{"compound": "HF2⁻-mediated Ge–O bond cleavage in Ge(GeH3)3–OGeH3 in water, a cluster model of germanium's native oxide", "system": "3 further explicit waters, etchant at 1 mol/L, associative path", "method": "ωB97M-V/SMD//B3LYP-D4", "remark": "this method missed its lab check; no saddle was found, so a constrained structure stands in for it", "Gibbs energy of the first transition state relative to the separated reactants (Ge-F forms, 25 °C) [kJ/mol]": 54.0}